Formula & Case & Theory & Remark & Mean adsorption energy per F atom, F taken from gaseous HF minus ½ H2, negative if exothermic [eV] \\
\hline
layer of F adatoms on Si-terminated ZrSi2(021) & axes c < a < b, 4.9 F atoms/nm² & BEEF-vdW on rescaled rev-vdW-DF2 geometries & the same calculation in rev-vdW-DF2 missed its lab check on pure metals & -1.30 \\
Cu(100) covered with a layer of atomic F & fluorine coverage 5.1 nm⁻² & RPBE on rescaled rev-vdW-DF2 geometries & the same calculation in rev-vdW-DF2 missed its lab check on pure metals & -0.11 \\